DFT results

[r²SCAN] CuAl₂PN₄ (I4̄): density = 4.28 g/cm³, energy above competing phases = 62 meV/atom, cohesive energy = 5.14 eV/atom
[r²SCAN] D022 VAl3 (I4/mmm): density = 3.79 g/cm³, cohesive energy = 4.20 eV/atom, states at Fermi level = 0.171 per eV per atom
[r²SCAN] Pd₃Te₂ (R32): density = 8.86 g/cm³, energy above competing phases = -65 meV/atom, cohesive energy = 3.77 eV/atom, states at Fermi level = 0.34 per eV per atom [lab value: Pd3Te2 (Rh3Te2 type, Cmcm): density = 9.87 g/cm³ (X-ray density, X-ray diffraction)]
[r²SCAN] BaHf₆N₉ (P1̄): density = 9.37 g/cm³, energy above competing phases = 114 meV/atom, cohesive energy = 6.86 eV/atom
[r²SCAN] Sr₂Fe₃CuAs₄ (P4₂/mcm): density = 5.86 g/cm³, energy above competing phases = 4 meV/atom, cohesive energy = 3.94 eV/atom, states at Fermi level = 0.07 per eV per atom
[r2SCAN+rVV10] Li₂Mg₃BeIn₂Te₈ (C2): density = 4.45 g/cm³, energy above competing phases = 19 meV/atom, cohesive energy = 3.17 eV/atom
[r²SCAN] FeOsAl₄ (I4₁/amd): density = 7.40 g/cm³, energy above competing phases = 17 meV/atom, cohesive energy = 4.95 eV/atom
[r2SCAN+rVV10] rhombohedral K₂Sn₂O₃ (R3̄m): density = 4.16 g/cm³, energy above competing phases = 8 meV/atom, cohesive energy = 4.10 eV/atom [lab value: density = 3.98 g/cm³ (rhombohedral)]
[r2SCAN+rVV10] Sc₂Te₃ (scandium(III) telluride) (C2/m), spin-restricted: density = 5.28 g/cm³, cohesive energy = 4.59 eV/atom [lab value: Sc2Te3 (hexagonal): density = 5.29 g/cm³ (298 K); Sc2Te3 (phase not stated): cohesive energy = 4.38 eV per atom (heats of formation)]
[r²SCAN] Ni₃CoTe₈ (R3̄): density = 7.79 g/cm³, energy above competing phases = 68 meV/atom, cohesive energy = 3.22 eV/atom, states at Fermi level = 0.40 per eV per atom
[r²SCAN] ScNiRhIn (F4̄3m): density = 8.41 g/cm³, energy above competing phases = 57 meV/atom, cohesive energy = 4.76 eV/atom, states at Fermi level = 0.75 per eV per atom
[r²SCAN] AlSbO₄ (aluminum antimonate) (P4̄2₁m): density = 5.75 g/cm³, energy above competing phases = -105 meV/atom, cohesive energy = 5.20 eV/atom
[r2SCAN+rVV10] Zn5Si28P4 (P2/m): density = 2.66 g/cm³, cohesive energy = 4.27 eV/atom
[r2SCAN+rVV10] Nb₉Sn₄C₆ (R3̄m): density = 8.26 g/cm³, energy above competing phases = 45 meV/atom, cohesive energy = 6.89 eV/atom, states at Fermi level = 0.48 per eV per atom
[r²SCAN] Mg4Ag11Be (Cmcm): density = 7.89 g/cm³, energy above competing phases = 59 meV/atom, cohesive energy = 2.71 eV/atom, states at Fermi level = 0.27 per eV per atom
[r²SCAN] Ba10Tb20O39(O2) (Pm): density = 7.66 g/cm³, energy above competing phases = 29 meV/atom
[r2SCAN+rVV10] Ag₂HgSiSe₃S (Cm): density = 6.11 g/cm³, energy above competing phases = 42 meV/atom, cohesive energy = 3.20 eV/atom
[r2SCAN+rVV10] MgGa₃As₃Te (R3m): density = 4.87 g/cm³, energy above competing phases = 128 meV/atom, cohesive energy = 3.28 eV/atom
[HSEsol] SrPbCu₁₆Be₇Si₇Te₃₂ (P4̄2m): density = 5.74 g/cm³, energy above competing phases = 50 meV/atom
[r²SCAN] RbMgBO₃ (P2₁3): density = 3.37 g/cm³, energy above competing phases = 2 meV/atom, cohesive energy = 5.47 eV/atom
[r²SCAN] TiAl₁₂ (R3̄): density = 2.97 g/cm³, energy above competing phases = 49 meV/atom, cohesive energy = 3.76 eV/atom, states at Fermi level = 0.48 per eV per atom
[r²SCAN] YIr₂Si₂ (I4/mmm): density = 10.73 g/cm³, energy above competing phases = -95 meV/atom, cohesive energy = 6.71 eV/atom, states at Fermi level = 0.35 per eV per atom
[r²SCAN] Tm6ZnSb2 (P-62m): density = 9.31 g/cm³, energy above competing phases = 17 meV/atom, states at Fermi level = 0.74 per eV per atom
[r²SCAN] Cu₃PSe₃S (Pmn2₁): density = 5.21 g/cm³, energy above competing phases = -2 meV/atom, cohesive energy = 3.45 eV/atom